Computed values

According to r2SCAN meta-GGA, FeAu2Ni (P4/mmm, no. 123) has a total magnetic moment per atom of 0.9 μB per atom.
At the optB88-vdW level, Fe2CoPdNi4 (Pmmm, no. 47) shows a total magnetic moment per atom of 1.3 μB per atom.